{"compound": "VPt2Se6", "space_group": "C2/m, no. 12", "system": "2D slab, layer number N = 1", "method": "PBE+D3(BJ)", "remark": "doubtful: the cell's symmetry or starting geometry may have kept it from a lower structure", "work function [eV]": 5.17}
{"compound": "CsCl-type LiAg", "space_group": "Pm-3m, no. 221", "system": "(110) surface plane, 6.7 Å thick film", "method": "PW91", "work function [eV]": 3.57}
{"compound": "Hf2TiCN2", "space_group": "Imm2, no. 44", "system": "(010) surface plane, 4.5 Å thick film", "method": "r2SCAN meta-GGA", "work function [eV]": 2.41}
{"compound": "GeBiSbSe4", "system": "As substituting for Se (next to 3 Bi and 3 Sb) in a sheet, 1 in 16", "method": "DFT (PBE)", "remark": "doubtful", "work function [eV]": 5.43}
{"compound": "gamma-Nb4N3", "system": "(100) surface plane, 8.7 Å thick film", "method": "DFT (PBEsol)", "work function [eV]": 3.23}
{"compound": "B2 ruthenium monoaluminide", "space_group": "Pm-3m, no. 221", "system": "(110) surface plane, 4.2 Å thick film", "method": "DFT (PBEsol)", "work function [eV]": 4.81}
{"compound": "rocksalt zirconium(III) nitride", "system": "(110) surface plane, 9.7 Å thick film", "method": "AM05", "work function [eV]": 2.10, "experiment": "ZrN (Fm-3m): work function 3.9 eV"}
{"compound": "IrNiGe2", "space_group": "Pmn21, no. 31", "system": "(100) surface plane, 5.4 Å thick film", "method": "DFT (PBE)", "work function [eV]": 4.64}